First-principles data

| Compound | Symmetry | System | Functional | Remark | Result |
|---|---|---|---|---|---|
| alpha-Sr2VO4 | - | - | DFT-r2SCAN | - | density of states within about 0.4 eV of the Fermi level 0.266 states/eV per atom; spin polarisation near the Fermi level 93.75 %; largest spin moment on one atom 0.986 μB |
| rhombohedral Hf3Ti4CN6 | #160 | - | DFT-r2SCAN | - | density of states within about 0.4 eV of the Fermi level 0.348 states/eV per atom |
| tetragonal ScZrRh2 | #123 | - | r2SCAN+SOC | - | density of states within about 0.4 eV of the Fermi level 0.714 states/eV per atom |
| HfTi5V2N4 | Pm | neutral N interstitial, 36-atom cell | SCAN+rVV10 | - | density of states within about 0.4 eV of the Fermi level 0.516 states/eV per atom |
| Ti2Pt9Ge | P4/mmm | Cu substituting for Pt (site 1 of 4), 1 in 18 | DFT-PBEsol | - | density of states within about 0.4 eV of the Fermi level 0.582 states/eV per atom |
| tetragonal SrPd4Bi2 | #140 | - | DFT-r2SCAN | - | density of states within about 0.4 eV of the Fermi level 0.484 states/eV per atom |
| tetragonal TaMoIr2 | #123 | - | DFT-HSE06 | - | density of states within about 0.4 eV of the Fermi level 0.572 states/eV per atom |
| rhombohedral Pd3Au2In2 | #166 | mercury incorporated on the gold sublattice (Hg_Au), site fraction 1/8 | DFT-HSE06 | - | density of states within about 0.4 eV of the Fermi level 0.276 states/eV per atom |
| monoclinic Sr2N2Cl | #15 | neutral chlorine on the nitrogen site (Cl_N), 30-site supercell | DFT-r2SCAN | - | density of states within about 0.4 eV of the Fermi level 0.281 states/eV per atom |
| orthorhombic SrLa3Ti4O12 | #25 | - | HISS | - | density of states within about 0.4 eV of the Fermi level 0.290 states/eV per atom |
| trigonal AsP | #156 | - | DFT (LDA) | - | density of states within about 0.4 eV of the Fermi level 0.155 states/eV per atom |
| Fe12PtPd3 | Im-3m | - | optB86b-vdW | - | density of states within about 0.4 eV of the Fermi level 1.240 states/eV per atom; spin polarisation near the Fermi level -36.84 %; largest spin moment on one atom 2.617 μB |
| La2AgGa2 | C2/m | - | optB88-vdW | - | density of states within about 0.4 eV of the Fermi level 0.871 states/eV per atom |
| Cr2CuC | Pmmn | - | r2SCAN-L | doubtful: the average over energy may be far from the value at the Fermi level itself, and can even change the other way | density of states within about 0.4 eV of the Fermi level 0.898 states/eV per atom |
| triclinic Pd3As | #1 | neutral hydrogen interstitial defect (H_i), 32-site supercell | MS1 | - | density of states within about 0.4 eV of the Fermi level 0.387 states/eV per atom |
| Y6GaBi2 | P31m | - | AM05 | - | density of states within about 0.4 eV of the Fermi level 1.387 states/eV per atom |